Simulation summary

With GGA-PBE, we obtain for the (010) surface of Bi2Sb2Se3Te3 (space group Cm, monoclinic) (8.4 Å film) a mean distance to the nearest neighbour of 2.720 Å, a distance between the film's outermost nuclei of 11.09 Å and a shortest distance between two atoms of 2.570 Å.